Simulation summary

When Nd3AlTe6 [Cmc21, #36] is calculated with HSE06+D3 (remark: 4f moments left out), the magnetic moment is 0.00 μB per atom.

We ran PBEsol on Ti6C5 [P-3m1, #164] and found that its magnetic moment is 0.00 μB per atom.

When V8O [P-1, #2] is calculated with r2SCAN+rVV10, the magnetic moment is 0.00 μB per atom.

When NaAlTe2 [I4/mcm, #140] is calculated with B3LYP, the magnetic moment is 0.00 μB per atom.

We ran r2SCAN on bct indium metal and found that its magnetic moment is 0.00 μB per atom.

When LiTi2S4 [C2/m, #12] is calculated with r2SCAN+rVV10, the magnetic moment is 0.00 μB per atom.

We ran r2SCAN+rVV10 on Hg5O2F5 [C2/m, #12] and found that its magnetic moment is 0.00 μB per atom.

We ran PBEsol on Ba3In [P63/m] and found that its magnetic moment is 0.00 μB per atom.

When LiY4Al3 [Im-3m, #229] is calculated with r2SCAN, the magnetic moment is 0.00 μB per atom.

When Ba2InSbTe5 [Pnma] is calculated with r2SCAN+rVV10, the magnetic moment is 0.00 μB per atom.

When PbCuAsO4 [P-1, #2] is calculated with r2SCAN+U, the magnetic moment is 0.00 μB per atom.

When Rh3Ge5 [P21/c, #14] is calculated with r2SCAN, the magnetic moment is 0.00 μB per atom.

We ran r2SCAN on V3B2 [P4/mbm] and found that its magnetic moment is 0.00 μB per atom.

When bismuth orthoborate (BiBO3) [P21/c, #14] is calculated with HSE06, the magnetic moment is 0.00 μB per atom.

We ran r2SCAN on NiAuF6 [P-1, #2] and found that its magnetic moment is 0.12 μB per atom.

We ran r2SCAN on Er2Fe3Al [R-3m, #166] (remark: 4f moments left out) and found that its magnetic moment is 0.00 μB per atom.